- clean Mo(110), surface Mo atom (bonded to 10 Mo, and to C of the adsorbate; level with the adsorbate-free surface's top heavy atom; one of 2 alike) beside reacted GaEt3 (split into C4H10Ga (on Mo) and C2H5 (on Mo)), surface coverage 0.89 nm⁻²: RPBE ΔSCF on r2SCAN+rVV10 geometries (remark: its lab check passed, but had no case like this; other products may be lower) binding energy Eb of the molybdenum 3d5/2 level with respect to the Fermi energy after calibration to one experimental line 227.71 eV, molybdenum 3d5/2 core-electron binding energy shift (ΔCEBE) from the same level in the substrate -0.18 eV